1. Y3Sn4 (space group Cmcm, orthorhombic): DFT (r2SCAN) mean ε2 over 800–2500 nm (interband only, no Drude term) 30